{"formula": "Sn2PtSSe5", "sg": "P3m1, no. 156", "case": "pressure: 2 GPa", "xc": "HSE06", "calculated band gap [eV]": 0.5}
{"formula": "MgGeP2", "sg": "P-4m2, no. 115", "case": "-0.5% [100] uniaxial strain", "xc": "HSE06", "calculated band gap [eV]": 1.0, "experiment": "unstrained MgGeP2 (sphalerite, F-43m): band gap 2.0 eV"}
{"formula": "PbCaS2", "sg": "R-3m, no. 166", "xc": "PBEsol+D3", "calculated band gap [eV]": 1.7}
{"formula": "KTlO2", "sg": "P-3m1, no. 164", "case": "lattice fixed to that of KInO2", "xc": "PBEsol", "calculated band gap [eV]": 1.2}
{"formula": "FrCdI2Cl", "sg": "P4/mmm, no. 123", "xc": "HSE06", "calculated band gap [eV]": 1.1}
{"formula": "YRu2RhB2", "sg": "Cmmm, no. 65", "xc": "PBEsol", "calculated band gap [eV]": 0.0}
{"formula": "Sc2N", "sg": "I41/amd", "xc": "HSE06", "calculated band gap [eV]": 0.0}
{"formula": "wurtzite SiC", "xc": "r²SCAN+D4", "calculated band gap [eV]": 2.6, "experiment": "band gap 3.2 eV (2H)"}